Formula; Symmetry; Case; Functional; Remark; Result
gaseous MnCl⁺; -; sextet, cation of: manganese monochloride; ωB97X-D3(BJ); -; Mn–Cl distance 2.098 angstrom
3C-SiC (F-43m) with In on 3.7% of the C sites (1.8×10²¹ cm⁻³); -; periodic array of neutral dopants, at the undoped r2SCAN lattice, no spin-orbit coupling; r2SCAN; not checked against measurements; "computed mean energy of the second-lowest minority-spin impurity band in the gap (above the valence band edge) 1.92 eV; computed bottom of the second-lowest minority-spin impurity band in the gap (above the valence band edge) 1.62 eV; computed top of the second-lowest minority-spin impurity band in the gap (above the valence band edge) 2.35 eV; filling of the second-lowest minority-spin impurity band in the gap 80 %; share on In of the second-lowest minority-spin impurity band in the gap 30 %; weight of the second-lowest minority-spin in-gap impurity band on the atoms neighboring In 25 %"
gas-phase dissociative electron attachment e⁻ + NbO(OMe) → Nb(OMe)⁻ + O; -; -; CCSD(T)//ωB97X-D3(BJ); "not checked against measurements; some of this molecule's thresholds have a large triples correction"; 0 K thermochemical limit for the reaction 6.84 eV
otherwise H-terminated Si(110); -; reaction AsH2C(CH3)3(g) → AsHC(CH3)3* + H* (dissociative adsorption) at two top atoms that surface each other across a trough (bare Si and bare Si), 1.25 nm² supercell; RPBE//r2SCAN+rVV10; "r2SCAN+rVV10 missed its lab check on barriers; the saddle covers only part of the step"; "activation energy from the start of the reaction path 0.29 eV; apparent activation energy (TS relative to the separated reactants) 0.12 eV; energy barrier of the reverse step 1.87 eV"
scission of TiI4* into TiI3* and I* on γ-TiAl(110) terminated by Al; -; -; r2SCAN+rVV10//rev-vdW-DF2; "the same calculation in rev-vdW-DF2 missed its lab check; the energy of spin polarization is rev-vdW-DF2's; DFT didn't follow the whole path; the slab's lower magnetic state isn't used"; E_TS relative to the gas-phase reactant -0.84 eV
gaseous Mn(EtCp)2⁺; -; triplet, cation of: bis(ethylcyclopentadienyl)manganese; ωB97X-D3(BJ); -; "Mn partial atomic charge (Hirshfeld) 0.26 e; Hirshfeld charge on each ethylcyclopentadienyl ligand 0.37 e; integrated spin density on the Mn atom (Hirshfeld partitioning) 2.06; Hirshfeld spin population on each ethylcyclopentadienyl ligand -0.03"
dissociative electron capture by gaseous ScCl2I to give ScCl2⁻ and atomic iodine; -; -; PBE0-D3(BJ)//ωB97X-D3(BJ); not checked against measurements; 0 K thermochemical limit for the reaction 2.27 eV
GaN; -; O_i, charge state -2, free-carrier scattering neglected, defect concentration 1 × 10²⁰ cm⁻³, directionally averaged; HSE06 (partly with r2SCAN force constants) + T-matrix and Boltzmann transport; "the same calculation in r2SCAN missed its lab check on dopants that give free carriers; the defect's scattering is probably a little low"; "phonon thermal conductivity degradation (T = 300 K) 57 %; increase in thermal resistivity at room temperature 5.6 m K/kW"
α-Al2O3; R-3c; interstitial C, net spin 1 μB at charge +1 and 0 μB at charge 0, in a metastable form at charge +1; HISS; "one charge is never the lowest (negative U); such barriers missed their lab check, and real ones can be far lower"; "classical electron trapping barrier from configuration-coordinate potential energy curves, defect charge +1 before capture 1.98 eV; Marcus electron-capture barrier, q = +1 2.01 eV; hole capture barrier E_b (classical, CCD, initial charge state q = 0) 1.39 eV; activation barrier for capture of a hole at charge 0, Marcus model 1.15 eV"
amorphous multicomponent oxide with In, Ga and Zn cations in a mole ratio of 3:1:2; -; "O atom (of a hydroxyl; neighbours In at 2.20 Å (which has 6 O), In at 2.23 Å (6 O), In at 2.27 Å (5 O); H at 0.999 Å; 1.0 Å from the defect) at interstitial H (charge +1; as a hydroxyl; nearest metals In at 2.6 Å, In at 2.6 Å, In at 2.7 Å, Ga at 2.8 Å and Ga at 2.9 Å)"; HSE06 ΔSCF on r2SCAN geometries; "a learned potential made the glass; without the cell's charged background, about 0.2 eV higher per unit of positive charge"; O 1s BE shift vs. mean O BE of the defect-free film 1.35 eV
the gas-phase dissociation SnHI3 → SnI3 + H; -; -; ωB97M-V//ωB97X-D3(BJ); not checked against measurements; dissociation energy at 0 K 2.69 eV
gaseous WCp(CO)2(NO); -; name: dicarbonyl(cyclopentadienyl)(nitrosyl)tungsten; binary-encounter-Bethe (BEB) theory on Hartree-Fock orbitals with an ωB97M-V threshold; "not checked against measurements; Hartree-Fock's electronic state may differ from DFT's"; "total ionisation cross section σ_ion for 50 eV electrons 21.0 Å²; total ionisation cross section σ_ion for 70 eV electrons 22.8 Å²; total ionisation cross section σ_ion for 100 eV electrons 22.7 Å²; total ionisation cross section σ_ion for 200 eV electrons 18.7 Å²; total ionisation cross section σ_ion for 500 eV electrons 11.3 Å²; total ionisation cross section σ_ion for 1000 eV electrons 6.94 Å²"